Computed values

delta′-NNb (+0.75% [1-100] uniaxial strain) was studied in r²SCAN, where its mean transverse strain equals -0.178 %. wurtzite InSb [P63mc] (+1.5% uniaxial strain along [0001]) was studied in r²SCAN, where its mean transverse strain equals -0.266 %.